Simulation summary

r2SCAN+rVV10+SOC gives Al$_6$Rh$_4$NbTa in I4/mmm, tetragonal a ΔE$_f$ of -0.86 eV per atom.

mBEEF predicts that AgLa$_2$C in R$\bar{3}$m, rhombohedral (lattice fixed to that of Y$_2$AgC) has a DOS within ~0.2 eV of E$_F$ of 0.744 states/eV per atom and an average v$_F$ of 2.971 10⁵ m/s.